Simulation summary

| crystal | system | theory | remark | result |
|---|---|---|---|---|
| Gd3Si5/silicon(110), with interfacial Ge | - | r²SCAN | - | specific interfacial energy 0.96 J m⁻² |
| tetragonal digallium pentatelluride (101)/cubic gallium phosphide (110) heterojunction | - | r²SCAN+rVV10 with HSE06 band edges | - | VBM of Ga2Te5 relative to GaP 0.18 eV; CBM of Ga2Te5 relative to GaP -0.54 eV |
| Sc5Si3 on 4H-SiC(0001) | - | r²SCAN | - | specific interfacial energy 1.44 J m⁻² |
| hexagonal PtSb(10-11)/monoclinic Ba3P14(010) | - | r²SCAN+rVV10 | this method failed a lab check: work of separation | work of separation (WoS) 1.15 J m⁻² |
| B2 YAg(100)/tetragonal diiron boride (001) | - | r²SCAN+rVV10 | - | work of separation (WoS) 4.26 J m⁻²; d_min (film–substrate) 2.74 Å; ΔΦ (YAg relative to Fe2B) -2.08 eV |
| P-6m2 NbN(10-11) on I41/amd TaBO4(100) | - | r²SCAN+rVV10 | - | d_min (film–substrate) 2.05 Å; interface dipole potential step ΔV -1.26 eV |
| amorphous Ga0.9Be0.1O1.45 on GaN | - | r²SCAN with hybrid band edges | a learned potential made the glass; this method failed a lab check: barrier for electrons | conduction-edge offset (Ga0.9Be0.1O1.45 minus GaN) 0.60 eV |
| platinum(111)/1L lead iodide | - | r²SCAN+rVV10 | - | work of separation without relaxation 0.559 J m⁻²; interfacial spacing 2.815 Å; contact work function 5.832 eV; vacuum level shift on adding the 2D layer -1.175 eV |
| rhombohedral antimony(01-15)/hexagonal manganese bismuth (10-11) | - | r²SCAN+rVV10 | - | work of separation (WoS) 1.17 J m⁻²; d_min (film–substrate) 2.69 Å; ΔΦ (Sb relative to MnBi) 0.59 eV |
| wurtz-stannite Cu2CdSiS4(110)/trigonal selenium(10-10) heterojunction | - | r²SCAN+rVV10 with HSE06 band edges | - | VBM of Cu2CdSiS4 relative to Se 0.01 eV; CBM of Cu2CdSiS4 relative to Se 0.79 eV |
| Pmn21 Cu2HgSiSe4(110) on R3m MoS2(0001) | - | r²SCAN+rVV10 with HSE06 band edges | - | VBM of Cu2HgSiSe4 relative to MoS2 0.18 eV; CBM of Cu2HgSiSe4 relative to MoS2 -0.19 eV |
| cementite-type Cr3C(010)/hexagonal perovskite Ba5Nb4O15(0001) | - | r²SCAN+rVV10 | - | d_min (film–substrate) 1.84 Å; interface dipole potential step ΔV 2.49 eV |
| La0.7Al0.3O1.5/gallium nitride insulator-semiconductor interface | - | r²SCAN with hybrid band edges | a learned potential made the glass; this method failed a lab check: barrier for electrons | conduction-edge offset (La0.7Al0.3O1.5 minus GaN) 1.714 eV |
| substitutional Si on the Ga site at the Pt(311)/GaN(10-10) interface | 0.67×10¹⁴ cm⁻² | r²SCAN | an idealized interface; this method failed its lab check on Si and Ge | change in the conduction-band Schottky barrier with dopant segregation (doped − undoped) -0.20 eV |
| lead(111)/1L germanium monosulfide | - | r²SCAN+rVV10 | - | work of separation without relaxation 0.445 J m⁻²; interfacial spacing 3.163 Å; contact work function 3.863 eV; vacuum level shift on adding the 2D layer 0.212 eV |
| Cd0.1875Mg0.8125S0.5Te0.5/GaSb0.875P0.125 heterojunction (substrate: GaSb0.875P0.125(110)) | - | HSE06 + spin-orbit coupling | this method failed a lab check: barrier for electrons | CBM of GaSb0.875P0.125 relative to Cd0.1875Mg0.8125S0.5Te0.5 -0.280 eV |